Simulation summary

At the r2SCAN+rVV10 level, one Ar atom in amorphous Si30B8O72 (borosilicate glass, 4 B : 15 Si) (lowest-energy interstitial site of one cell, centre 3.57 Å from the nearest pristine host atom, shortest contact with the host Ar···O 3.58 Å, static configuration) (remark: the glass is a bond-switching model) shows a rigid-host harmonic ω_max of the guest of 40 1/cm and a 2nd highest harmonic frequency of the guest (host atoms fixed) of 20 1/cm.

At the transition-state theory with Eckart tunneling on r2SCAN-D4//ωB97X-D3(BJ) level, the gas-phase ligand exchange MoCp(CO)2(NO) + AlH3 → MoH(CO)2(NO) + AlH2Cp (remark: not checked against measurements; in ωB97M-V at 300 °C it's limited by the products' separation, so only an upper bound; one step's saddle wasn't found in DFT) shows a log₁₀ of the rate coefficient in cm³ molecule⁻¹ s⁻¹ at 100 °C in the high-pressure limit of -37.7, a log₁₀ of the rate coefficient in cm³ molecule⁻¹ s⁻¹ at 200 °C in the high-pressure limit of -31.1, a log₁₀ of the rate coefficient in cm³ molecule⁻¹ s⁻¹ at 300 °C in the high-pressure limit of -26.8 and a log₁₀ of the rate coefficient in cm³ molecule⁻¹ s⁻¹ at 400 °C in the high-pressure limit of -23.7.

At the PBE0-D3(BJ)//ωB97X-D3(BJ) level, the gas-phase dissociation PCl2(NHMe) → PCl(NHMe) + Cl (remark: not checked against measurements) shows a bond dissociation energy D_0 of 3.48 eV.

According to rev-vdW-DF2, the surface dissociation step CH2CC* + * → CHCC* + H* on Ni/Si-terminated NiSi(111) (remark: this method missed its lab check) has an intrinsic activation energy of the surface step, from the adsorbed reactant of 0.78 eV.

At the RPBE//rev-vdW-DF2 level, the reaction SiH3CH3* → CH3* + SiH3* on Si/Ti-terminated Ti5Si3(0001) (remark: not checked against measurements; its magnetic state may differ from rev-vdW-DF2's; the program warned about an electronic state) shows a ΔrE for separately adsorbed species of -0.27 eV.

According to HSE06 ΔSCF on r2SCAN geometries, a Ga atom (with a share of the trapped electrons; neighbours O at 1.87, 1.91 and 1.92 Å; nearest metal In at 2.66 Å; 1.61 Å from the defect) at an O vacancy (charge 0; the missing O was bonded to 3 In and 1 Ga; nearest metals Ga at 1.6 Å, In at 1.8 Å, In at 2.4 Å, In at 2.7 Å and In at 3.4 Å) in amorphous oxide with a metal composition of In:Ga:Zn = 3:1:1 (remark: not checked against measurements; a learned potential made the glass) has a Ga 2p XPS binding energy shift vs. the mean over Ga atoms in the defect-free film of -0.27 eV.

According to RPBE + dilute-defect thermodynamics, NiAl (Pm-3m) (Ni-rich by 0.2 at.%) (remark: the same calculation in r2SCAN missed its lab check on diffusion in compounds) has an effective diffusion activation energy at 300 °C, Al-site vacancy mechanism, E_f + Em of 2.54 eV, an effective diffusion activation energy at 300 °C, Ni-site vacancy mechanism, E_f + Em of 3.34 eV, a Q_eff (300 °C, Al antisite-vacancy pair, formation + migration) of 5.53 eV, a Q_eff (300 °C, Ni antisite-vacancy pair, formation + migration) of 2.51 eV and a total effective activation energy Q for diffusion by Ni_i at 300 °C, sum of interstitial formation and migration terms of 3.49 eV.

At the transition-state theory on PBEsol level, Cu_1 on Pd(100) (remark: the same calculation in r2SCAN+rVV10 missed its lab check on barriers) shows a per-path rate constant for hopping in the lowest-barrier direction at 25 °C of 0.38 s⁻¹, a per-path rate constant for hopping in the lowest-barrier direction at 100 °C of 160 s⁻¹, a per-path rate constant for hopping in the lowest-barrier direction at 250 °C of 150000 s⁻¹ and a per-path rate constant for hopping in the lowest-barrier direction at 400 °C of 6.7e+06 s⁻¹.

At the LAK on r2SCAN geometries level, an O atom (bonded to 1 In and 3 Ga at 1.96 to 2.24 Å) in amorphous In-Ga oxide (In:Ga = 1:2) (defect-free, quenched sample 1) (remark: such values missed their lab check; a learned potential made the glass) shows a ¹⁷O QCC (C_Q) of 3.52 MHz.

According to PBE0-D3(BJ)/SMD//B3LYP-D4, the aqueous cleavage of the Al-N bond of Al(OH)2(H2O)-NHAl(OH)2(H2O) (a cluster model of AlN) by NH2OH (by its O) (extra explicit waters: 3, etchant: 1 M, path: new group binds to the metal first) (remark: this method missed its lab check; the metal has fewer neighbors than in many solids, so may react far more easily than its film; the metal may hold too few waters; ωB97M-V's barriers on metals are below measured ones; forms with a further bridge, which can be much lower, were left out) has a maximum Gibbs energy rise from the reactants or any minimum to a later transition state at 25 °C of 61.8 kJ mol⁻¹ and a log10 of the Eyring rate constant per bond (s⁻¹) at 25 °C and 1 M etchant of 2.0.

At the transition-state theory on r2SCAN+rVV10 level, the reaction Mo(cht)(CO)3 → Mo(cht)(CO)2* + CO (Mo(cht)(CO)3 = tricarbonyl(cycloheptatriene)molybdenum) at a full inhibitor layer of acetylacetone (enol) (bound by Hacac + NH2* → C5H7O2* + NH3; 3.4 per nm²) on amorphous Si3N4 film surface with NH2 and NH site densities of 4.3 and 4.3 nm⁻², respectively (lateral cell area 1.16 nm², under 10 Pa of gas) (remark: not checked against measurements; from a constrained structure, not a true saddle; its edge-sharing tetrahedra may be unusually reactive; one patch of a glass that a learned potential made; the slab has a lower form; with estimated vibrations) shows a lg(A/s⁻¹) for the forward reaction of the adsorbed reactant, T = 250 °C of 12.3 and a common logarithm of the forward reaction rate coefficient (per second, from the adsorbed state) at 250 °C of -48.0.

At the r2SCAN-D4//ωB97X-D3(BJ) level, the gas-phase dissociative ionization e⁻ + Ag(CNMe) → Ag⁺ + CNMe + 2 e⁻ (CNMe: methyl isocyanide) (remark: not checked against measurements) shows a thermodynamic threshold (T = 0 K) of 8.25 eV.

According to HSE06-D3(BJ)//r2SCAN+rVV10, the reaction Zr* + 4 Hhfac(g) → Zr vacancy holding 4 H + Zr(hfac)4(g) at a top Zr atom (originally bonded to 6 O) on bare monoclinic ZrO2(-111) (1.33 nm² cell) (remark: r2SCAN+rVV10 missed its lab check on which materials etch) has an overall reaction energy per atom removed of -2.45 eV.

According to harmonic transition-state theory on RPBE//rev-vdW-DF2, NHNH* → NHN* + H* on Mo(321) has a log10 kf(200 °C) in s⁻¹ of 2.6, a log10 kf(300 °C) in s⁻¹ of 4.4, a log10 kf(400 °C) in s⁻¹ of 5.8, a log10 of the reverse rate constant in s⁻¹ at 300 °C, per site at unit coverages of -0.3 and a log10 of the fraction of gas-phase collisions with the surface that lead to reaction at 300 °C of 0.0.

At the PBE0-D3(BJ) level, the gas-phase reaction Zr(NMe2)3(OSiH3) → Zr(NMe2)2(OSiH3) + NMe2 (remark: not checked against measurements) shows a reaction enthalpy for bond cleavage at 298 K of 352.6 kJ mol⁻¹ and a ΔrS(298 K, 1 bar) of 194 J/(mol K).

At the r2SCAN meta-GGA level, alpha-Zr (P63/mmc) (r2SCAN structure) shows an a-axis ρ₀λ figure of merit in the constant-mean-free-path approximation of 16.4 ×10⁻¹⁶ Ω m², a c-axis ρ₀λ figure of merit in the constant-mean-free-path approximation of 11.5 ×10⁻¹⁶ Ω m² and a constant-mean-free-path ρλ (harmonic mean over the three principal axes) of 14.4 ×10⁻¹⁶ Ω m².

At the r2SCAN+rVV10 level, the reaction Hf(acac)4* → Hf(acac)4(g) at the added Hf atom (originally bonded to 6 F) on HfF4(100) carrying one additional HfF4 formula unit (surface unit cell of 1.52 nm²) (remark: not checked against measurements; a state may be metastable; crowded by its periodic images) shows a ΔE_des of the etch product of 3.17 eV.

According to LAK on r2SCAN geometries, an In atom (with a share of the trapped electrons; neighbours O at 2.11, 2.24, 2.26 and 2.44 Å; nearest metal Zn at 2.74 Å; 1.89 Å from the defect) at an O vacancy (charge 0; the missing O was bonded to 1 In and 3 Zn; nearest metals Zn at 1.7 Å, In at 1.9 Å, Zn at 2.1 Å, Zn at 2.4 Å and Zn at 3.2 Å) in amorphous indium-zinc oxide (1:3 In:Zn) (remark: such values missed their lab check, which had only other elements; a learned potential made the glass; it may ionize in a larger cell) has an indium-115 quadrupolar coupling C_Q of -235 MHz and an asymmetry ηQ of the quadrupole coupling tensor of 0.18.

At the DD-r2SCAN level, C_O–F_O in baddeleyite (ZrO2) (charge-state-specific ground-state geometry) (remark: not checked against measurements) shows a lowest principal value of the force dipole tensor at defect charge q = -1, Fermi level at the top of the valence band (positive when it dilates the crystal) of 6.1 eV, an elastic dipole tensor, middle principal component, q = -1, EF at VBM, positive if the defect expands the lattice of 7.4 eV and a maximum principal elastic dipole, charge -1, EF − E_VBM = 0 (positive for expansion) of 13.9 eV.

At the HSE06 hybrid DFT level, polar orthorhombic (Pca21) HfO2 with Ce on 18.8% of the cation sites (stress-free, one quasi-random Hf26Ce6O64 cell) (remark: not checked against measurements) shows a mean high-frequency relative permittivity of 4.64.

At the harmonic transition-state theory on RPBE//rev-vdW-DF2 level, breakdown of CHCHCHC already adsorbed on Al-terminated θ-CuAl2(001) into co-products CHCHC* and CH* shows a log10 kf(200 °C) in s⁻¹ of 1.0, a log10 kf(300 °C) in s⁻¹ of 3.1, a log10 kf(400 °C) in s⁻¹ of 4.7 and a log10 of the reverse rate constant in s⁻¹ at 300 °C, per site at unit coverages of -2.2.

According to r2SCAN meta-GGA, a Si dangling bond (backed by three Si, a centre of the Pb family) near the interface of nitrided SiO2 on Si(110) (0.8 Å into the Si from interface 1) (remark: one site in one model; the same calculation in HSE06 failed its lab check) has an effective electron correlation energy, U_eff, of the defect in charge state 0 of 0.81 eV.

According to r2SCAN meta-GGA, V_O defect in the interface region of SiO2 on GaN(1-100) (2.2 Å deep in the a-SiO2 layer measured from interface 2, bonded to 2 Si) (remark: one site in one model; the same calculation in HSE06 missed its lab check) has an effective electron correlation energy, U_eff, of the defect in charge state +1 of 0.15 eV.

According to HISS, interstitial H in amorphous In-Ga-Zn oxide (In:Ga:Zn = 2:2:1) (mean over sites) (remark: a learned potential made the glass; not checked against measurements) has a lowest single-hop oxygen-to-oxygen proton migration barrier, charge +1 of 0.74 eV.

According to r2SCAN meta-GGA, a Ga dangling bond (backed by three N) with added OH near the interface of Al2SiO5 on GaN(0001) (interface 1 (Al2SiO5 on Ga-polar GaN(0001)), 0.8 Å into the GaN) (remark: one site in one model; the site was built around H, so may be tight; a lower structure may be missing; the passivant also bonds to other atoms; not checked against measurements) has an EB vs. free OH radical, positive if bound, constant charge 0 of 4.33 eV, a binding energy (positive if bound) relative to a free OH radical (Fermi level at the VBM of GaN) of 2.10 eV, a binding energy (positive if bound) relative to a free OH radical (Fermi level at mid-gap of GaN) of 3.28 eV and a binding energy (positive if bound) relative to a free OH radical (Fermi level at the CBM of GaN) of 4.33 eV.

At the HSE06 ΔSCF on r2SCAN geometries level, Bi on Si's site next to N on Si's site in diamond cubic Si (Fd-3m) (charge 0, atom: N with 3 Si at 1.84 Å, part of the defect) (remark: such values missed their lab check; one k-point can split like atoms by about 0.3 eV) shows a N 1s core-level binding energy shift relative to substitutional N on the Si site in charge state -1 of 0.40 eV.

According to r2SCAN+rVV10, a 6-atom Pd cluster on bare TiN(111), ending in Ti (unreacted with the surface) (remark: this method missed its lab check; a larger cell may hold a lower, longer shape; the slab's magnetism may be an artefact) has an energy of the heaped or upright form less the flat-lying form of 2.74 eV.

At the ωB97M-V//PBE0-D3(BJ) level, the gas-phase reaction InH2(nPr) → InH + C3H8 (remark: not checked against measurements) shows a one-step enthalpy of the transition state relative to the reactants at 298 K of 225.8 kJ mol⁻¹, a Δ‡G (one step, 298 K, 1 bar) of 228 kJ mol⁻¹, a Δ‡G (one step, 500 K, 1 bar) of 230 kJ mol⁻¹ and a Δ‡G (one step, 700 K, 1 bar) of 231 kJ mol⁻¹.

At the harmonic transition-state theory on rev-vdW-DF2 level, the reaction Ru(CH3CH(CH2)CH3)Cl3* → RuCl3* + CH3CH(CH2)CH3* on Al-terminated RuAl(100) (remark: this method missed its lab check on barriers; a bond is so stretched that an adsorbate may be little more than its pieces) shows a log10 of the reverse rate constant in s⁻¹ at 300 °C, per site at unit coverages of 3.7.

At the r2SCAN on r2SCAN+rVV10 geometries level, one CO2 molecule in hydrogenated amorphous silicon carbonitride (SiCN:H) with 39% H (modelled as Si36N22C28H54) (at one cell's bottleneck, centred 1.9 Å from the nearest atom of the undisturbed glass, closest contact C to H 2.02 Å) (remark: not checked against measurements; the glass is a bond-switching model; for the intact gas, which may also react with the glass) shows a permeation activation energy EP (maximum along the most favorable pathway through the glass, measured from the free gas) of 0.45 eV and an energy barrier for diffusion along the easiest path through the glass (highest point minus lowest-energy site) of 0.52 eV.

At the DFT (PBEsol) level, anatase TiO2 with 2 Ga for Ti and 1 O vacancy in 12 formula units (lowest arrangement found, stress-free, space group C2/m, the ideal anatase cell's axes a ≤ b) (remark: the same calculation in r2SCAN+rVV10 missed its lab check) shows a soft TO mode frequency for E ∥ a of 260 1/cm, an ω_soft (E ∥ b) of 114 1/cm, a wavenumber of the soft transverse optical phonon polarised along c of 302 1/cm, a ratio of the soft-mode dielectric strength to the ionic permittivity along a of 0.51, a relative contribution of the soft mode to the lattice dielectric constant along b of 0.15 and a soft-mode share of the c-axis lattice permittivity of 0.25.

At the r2SCAN meta-GGA level, diffusion of the O vacancy along the Σ5 (210)[001] symmetric tilt grain boundary in rock-salt MgO (net charge +2 e) (remark: not checked against measurements; no finite-size charge correction) shows a migration energy along [001] of 1.36 eV, a migration energy along [1-20] of 1.55 eV and a lowest-direction migration energy relative to bulk of -0.86 eV.